[r²SCAN+rVV10] a single Ru adatom at a B step (with a triangular microfacet), with Ag in every third site of its edge, of Ru(0001) (remark: this method missed its lab check on metal adatoms; the adatom is metastable, as it's lower once it enters or rearranges the surface; the program warned about an electronic state; functionals disagree on its spin; the slab's magnetism may be an artefact; the added element's arrangement is assumed): E_ads at the step foot (vs. free atom, negative = bound) = -5.819 eV
[PBEsol] isolated Ir adatom at an Mg-alloyed B-type step edge on Ir(111) (Mg in alternate edge sites) (remark: the same calculation in r2SCAN+rVV10 missed its lab check on metal adatoms; the adatom is metastable, as it's lower once it enters or rearranges the surface; the added element's arrangement is assumed): E_ads at the step foot (vs. free atom, negative = bound) = -7.256 eV